{"formula": "Ca13Ir2", "sg": "P-1, no. 2", "xc": "DFT-r2SCAN", "ρλ product along the least favorable axis [×10⁻¹⁶ Ω m²]": 35.9}
{"formula": "Sc4GeTe3", "sg": "I4/mmm, no. 139", "xc": "DFT-r2SCAN", "ρλ product along the least favorable axis [×10⁻¹⁶ Ω m²]": 36.6}
{"formula": "BaAu9Zn3", "sg": "C2/m, no. 12", "xc": "DFT-r2SCAN", "ρλ product along the least favorable axis [×10⁻¹⁶ Ω m²]": 16.8}
{"formula": "CaBe2Ge2-type TbIr2Si2", "xc": "DFT-r2SCAN", "ρλ product along the least favorable axis [×10⁻¹⁶ Ω m²]": 39.3}
{"formula": "Co2AuAl3", "sg": "P4/mmm, no. 123", "xc": "DFT-r2SCAN", "ρλ product along the least favorable axis [×10⁻¹⁶ Ω m²]": 18.2, "spin polarisation of the current [%]": 47}
{"formula": "La2Pt3In5", "sg": "Cmc21, no. 36", "xc": "DFT-r2SCAN", "ρλ product along the least favorable axis [×10⁻¹⁶ Ω m²]": 44.1}
{"formula": "YCm4N5", "sg": "I4/m", "xc": "DFT-r2SCAN", "ρλ product along the least favorable axis [×10⁻¹⁶ Ω m²]": 88.9, "spin polarisation of the current [%]": 91}
{"formula": "Ni6PtSb", "sg": "P-6m2, no. 187", "xc": "DFT-r2SCAN", "ρλ product along the least favorable axis [×10⁻¹⁶ Ω m²]": 11.5, "spin polarisation of the current [%]": 41}
{"formula": "V2Mn4Ga3C3", "sg": "C2/c", "xc": "DFT-r2SCAN", "ρλ product along the least favorable axis [×10⁻¹⁶ Ω m²]": 54.7}
{"formula": "LaY2Ag", "sg": "P4/mmm, no. 123", "xc": "DFT-r2SCAN", "ρλ product along the least favorable axis [×10⁻¹⁶ Ω m²]": 21.8}
{"formula": "Zr4C3As", "sg": "P63/mmc", "xc": "DFT-r2SCAN", "ρλ product along the least favorable axis [×10⁻¹⁶ Ω m²]": 74.0}
{"formula": "Ba2PtIn7", "sg": "P-4m2, no. 115", "xc": "DFT-r2SCAN", "ρλ product along the least favorable axis [×10⁻¹⁶ Ω m²]": 42.8}